the reaction Ru(acac)3* → Ru(CH3C(O)CHC(CH2)O)(acac)2* + H* on Ru(0001) precovered with 15.7 Si per nm² (1.59 nm² cell, acac: acetylacetonate) was studied in optB88-vdW//rev-vdW-DF2 (remark: the same calculation in rev-vdW-DF2 missed its lab check on clean surfaces' barriers; the search may have missed a lower arrangement of the layer; it binds differently on the clean surface; the clean surface's cell may differ in width), where its difference in gas-referenced transition-state energy between the covered and clean surfaces (covered − clean) equals 2.25 eV.
the reaction SiH3Cl* → SiH2Cl* + H* on Si-terminated MnP-type RhSi(011) (axes b < a < c) precovered with 4.4 CH2CHCH2 per nm² (1.58 nm² cell) was studied in rev-vdW-DF2 (remark: this method missed its lab check on clean surfaces' barriers; the layer rearranges into a higher form than its reference, and a lower one may exist; DFT didn't follow the whole path; it binds differently on the clean surface), where its difference in gas-referenced transition-state energy between the covered and clean surfaces (covered − clean) equals 0.92 eV.
the reaction Si2Cl6* → 2 SiCl3* on Si-terminated tetragonal MoSi2(112) precovered with 3.0 (Cp) per nm² (A = 1.65 nm²) was studied in r²SCAN+rVV10//rev-vdW-DF2 (remark: the same calculation in rev-vdW-DF2 missed its lab check on clean surfaces' barriers; the surface itself rearranges; the layer rearranges into a higher form than its reference, and a lower one may exist; the search may have missed a lower arrangement of the layer; the clean surface's value is doubtful; DFT didn't follow the whole path; the clean surface's cell may differ in width; further bonds break past the saddle), where its difference in gas-referenced transition-state energy between the covered and clean surfaces (covered − clean) equals 1.66 eV.
Within rev-vdW-DF2, AlH(CH3)2* → Al(CH3)2* + H* on an Al3Sc(111) slab (Al/Sc-terminated) with a preadsorbed Cp coverage of 3.0 nm⁻² (A = 2.03 nm²) (remark: this method missed its lab check on clean surfaces' barriers; the surface itself rearranges; may include a further rebuilding of the surface; the clean surface was searched harder than the layer; the clean surface's cell may differ in width) is found to have a difference in gas-referenced transition-state energy between the covered and clean surfaces (covered − clean) of 0.42 eV.
the H-elimination step Mo((CH3)3CN)2(N(CH3)2)2* → Mo(CH3C(CH2)(CH3)N)((CH3)3CN)(N(CH3)2)2* + H* on an Mo(321) surface carrying 16.2 B atoms nm⁻² (A = 1.67 nm²) was studied in rev-vdW-DF2 (remark: this method missed its lab check on clean surfaces' barriers; the barrier may be far too high, as the path may not begin at the reactant's lowest pose; the clean surface was searched harder than the layer), where its difference in gas-referenced transition-state energy between the covered and clean surfaces (covered − clean) equals 1.17 eV.
Within RPBE//rev-vdW-DF2, Si3H8(ads) → SiH3SiHSiH3(ads) + H(ads) over Si-precovered (14.4 per nm²) Ru/Si-terminated RuSi(110) of the CsCl type (A = 0.97 nm²) (remark: the surface itself rearranges; the clean surface was searched harder than the layer; it binds differently on the clean surface) is found to have a difference in gas-referenced transition-state energy between the covered and clean surfaces (covered − clean) of 2.62 eV.
Within optB88-vdW//rev-vdW-DF2, the Al3Ta(110) surface reaction CH3CH(CH2)CH3* → CH3C(CH2)CH3* + H* (Al-terminated slab, 17.2 at./nm² of preadsorbed Al) (A = 1.4 nm²) (remark: the same calculation in rev-vdW-DF2 missed its lab check on clean surfaces' barriers; it binds differently on the clean surface) is found to have a difference in gas-referenced transition-state energy between the covered and clean surfaces (covered − clean) of 0.38 eV.
the reaction Al(CH3)2Cl* → Al(CH3)2* + Cl* on Al-terminated θ-CuAl2(001) precovered with 8.2 Cl per nm² (A = 1.46 nm²) was studied in rev-vdW-DF2 (remark: this method missed its lab check on clean surfaces' barriers; the surface itself rearranges; the layer rearranges into a higher form than its reference, and a lower one may exist; only an estimate, as no saddle converged; it binds differently on the clean surface), where its difference in gas-referenced transition-state energy between the covered and clean surfaces (covered − clean) equals 1.89 eV.
Within rev-vdW-DF2, the reaction Ni(CH2CHCH2)(Cp)* → Ni(CH2CHCH2)* + (Cp)* on Ni-terminated δ-Ni2Si(100) (axes b < a < c) precovered with 4.8 I per nm² (A = 1.05 nm²) (remark: this method missed its lab check on clean surfaces' barriers; the layer rearranges into a higher form than its reference, and a lower one may exist; it binds differently on the clean surface) is found to have a difference in gas-referenced transition-state energy between the covered and clean surfaces (covered − clean) of 3.05 eV.
the Mo3Si(110) surface reaction MoO2* → MoO* + O* (Si-terminated slab, 14.8 at./nm² of preadsorbed Si) (A = 1.35 nm²) was studied in optB88-vdW//rev-vdW-DF2 (remark: the same calculation in rev-vdW-DF2 missed its lab check on clean surfaces' barriers; the layer has a lower arrangement that the search missed; the saddle has no imaginary mode on a rigid slab; the surface itself rearranges; a lower path, on which other bonds change too, may exist; the barrier may be too low, as DFT didn't follow the whole path), where its difference in gas-referenced transition-state energy between the covered and clean surfaces (covered − clean) equals -0.29 eV.
the reaction Si2H6* → 2 SiH3* on Ni/Si-terminated NiSi(111) precovered with 1.3 iPr-amd per nm² (1.54 nm² cell, iPr-amd: N,N'-diisopropylacetamidinate) was studied in RPBE//rev-vdW-DF2 (remark: it binds differently on the clean surface; the clean surface's cell may differ in width), where its difference in gas-referenced transition-state energy between the covered and clean surfaces (covered − clean) equals 0.43 eV.
CH3OH* dissociation into CH3* and OH* on Rh(111) with 3.0 preadsorbed CH2CHCH2 per nm² (A = 1.01 nm²) was studied in rev-vdW-DF2 (remark: this method missed its lab check on clean surfaces' barriers; a lower path, on which other bonds change too, may exist; it binds differently on the clean surface), where its difference in gas-referenced transition-state energy between the covered and clean surfaces (covered − clean) equals 0.30 eV.